Computed values

Crystal; Symmetry; System; Method; Remark; Result
CaWF6; Fm-3m; -; r²SCAN; doubtful: two programs disagree under PBEsol; "mean nearest-neighbor separation 2.005 Å; average of the 6 shortest interatomic distances from the W site 1.971 Å"
LaInTeSe; Pm; in the unit cell of LaAlTeSe; HSE; -; "mean nearest-neighbor separation 2.851 Å; average of the 3 shortest interatomic distances from the In site 2.820 Å"
Ir3Ag4Cu; P2/m; on the lattice of Co3Ag4Cu; r²SCAN; -; "mean nearest-neighbor separation 2.621 Å; average of the 12 shortest interatomic distances from the Ir site 2.751 Å"
Ti2Cr2C3; R-3m; on the lattice of Ti2Mo2C3; r²SCAN; doubtful: the cells may be in different spin or electronic states, so their differences needn't come from the stated change; "mean nearest-neighbor separation 2.071 Å; average of the 6 shortest interatomic distances from the Cr site 2.144 Å"
UCo3; R-3m; under biaxial strain of +4.5% in the (0001) plane, other dimensions fixed; GGA-PBEsol; doubtful; "mean nearest-neighbor separation 2.522 Å; min. U–1NN distance 2.791 Å; longest U–X distance (X = first-shell neighbor) 3.288 Å"
Cd3Hg2S5; Imm2; under biaxial strain of +1.5% in the (001) plane, other dimensions fixed; HSE; -; "mean nearest-neighbor separation 2.580 Å; min. S–1NN distance 2.577 Å; longest S–X distance (X = first-shell neighbor) 2.591 Å"
BaNi3; R-3m; +3% biaxial strain in the (0001) plane, other dimensions held; r²SCAN; -; "mean nearest-neighbor separation 2.540 Å; min. Ni–1NN distance 2.437 Å; longest Ni–X distance (X = first-shell neighbor) 2.460 Å"
stannite Cu2ZnGeS4; I-42m; [001]–[100] shear strain: +3%; r²SCAN; -; "mean nearest-neighbor separation 2.271 Å; min. Ge–1NN distance 2.249 Å; longest Ge–X distance (X = first-shell neighbor) 2.261 Å"
Pb4Zr3O10; I4/mmm; on the lattice of Ba4Zr3O10; HSE; -; "mean nearest-neighbor separation 2.247 Å; average Pb-site bond length (first coordination sphere) 2.935 Å"
Cd3STe2; Imm2; under biaxial strain of -3% in the (001) plane, other dimensions fixed; r²SCAN; -; "mean nearest-neighbor separation 2.599 Å; min. Cd–1NN distance 2.506 Å; longest Cd–X distance (X = first-shell neighbor) 2.780 Å"
MgPb2Zn3Te6; Pmm2; on the lattice of MgCd2Zn3Te6; HSE; -; "mean nearest-neighbor separation 2.685 Å; average of the 4 shortest interatomic distances from the Pb site 3.019 Å"
BiNbO4; Cmc21; uniaxial strain ∥ [100]: +2%, transverse dimensions constant; HSE; -; "mean nearest-neighbor separation 1.999 Å; min. Bi–1NN distance 2.207 Å; longest Bi–X distance (X = first-shell neighbor) 2.759 Å"
Gd3TiO; P-4m2; in the unit cell of Gd3ZrO; GGA-PBEsol; doubtful; "mean nearest-neighbor separation 2.595 Å; average of the 12 shortest interatomic distances from the Ti site 3.392 Å"
TaNb2WS8; Imm2; on the lattice of TaNb2WSe8; r2SCAN+rVV10; -; "mean nearest-neighbor separation 2.483 Å; average of the 3 shortest interatomic distances from the S site 2.493 Å"
Nb3V2Te4; Cm; in the unit cell of Ta2Nb3Te4; GGA-PBEsol; -; "mean nearest-neighbor separation 2.746 Å; average of the 7 shortest interatomic distances from the V site 2.782 Å"
In2Te; Fmm2; +3.6% shear strain between [100] and [010]; r²SCAN; -; "mean nearest-neighbor separation 3.086 Å; min. In–1NN distance 3.086 Å; longest In–X distance (X = first-shell neighbor) 3.241 Å"
CrIr7; Fm-3m; under biaxial strain of +3% in the (111) plane, other dimensions fixed; GGA-PBEsol; -; "mean nearest-neighbor separation 2.721 Å; min. Cr–1NN distance 2.721 Å; longest Cr–X distance (X = first-shell neighbor) 2.775 Å"
VS2; R3m; in the unit cell of TaS2; rev-vdW-DF2; -; "mean nearest-neighbor separation 2.396 Å; average of the 6 shortest interatomic distances from the V site 2.397 Å"
CsAg2P; I41/amd; in the unit cell of CsAu2P; r²SCAN; -; "mean nearest-neighbor separation 2.691 Å; average of the 2 shortest interatomic distances from the Ag site 2.319 Å"
NbW3S4Se4; P-6m2; under biaxial strain of -3% in the (0001) plane, other dimensions fixed; r2SCAN+D3(BJ); -; "mean nearest-neighbor separation 2.454 Å; min. Nb–1NN distance 2.545 Å; longest Nb–X distance (X = first-shell neighbor) 2.545 Å"
ZnPd3; P63/mmc; in the unit cell of MnPd3; r²SCAN; -; "mean nearest-neighbor separation 2.742 Å; average of the 12 shortest interatomic distances from the Zn site 2.759 Å"
NbWAu8; P4/m; in the unit cell of NbWPd8; r²SCAN; -; "mean nearest-neighbor separation 2.724 Å; average of the 12 shortest interatomic distances from the Au site 2.776 Å"
ZrTi2C3; Immm; [100]–[001] shear strain: +3.6%; r²SCAN; -; "mean nearest-neighbor separation 2.162 Å; min. Ti–1NN distance 2.134 Å; longest Ti–X distance (X = first-shell neighbor) 2.281 Å"
Mn3WO6; R-3; uniaxial strain ∥ [11-20]: -1.5%, transverse dimensions constant; r²SCAN; not the ground state; "mean nearest-neighbor separation 1.967 Å; min. O–1NN distance 1.928 Å; longest O–X distance (X = first-shell neighbor) 2.328 Å"